formula & system & theory & remark & initial-state O 1s core-level binding energy shift relative to the O average in the defect-free film [eV] & change in the atom's initial-state O 1s binding energy on introducing the defect [eV] \\
\hline
InGaZnO$_{4}$ in a low-density amorphous state at 5.53 g/cm³ & O atom (bonded to 1 Ga and 3 Zn; 3.12 Å from the defect) at interstitial H (charge -1; as a hydroxyl; nearest metals Zn at 2.4 Å, Zn at 2.5 Å, Zn at 2.7 Å, In at 3.2 Å and Ga at 3.3 Å) & r2SCAN & not checked against measurements; a learned potential made the glass; it may ionize in a larger cell; metals trap two of the electrons, and in HSE06 such forms are almost never as stable as charge +1; includes a lasting rearrangement of the glass; without the cell's charged background, about 0.2 eV higher per unit of positive charge; with the core hole its sign may differ & 0.16 & -0.33 \\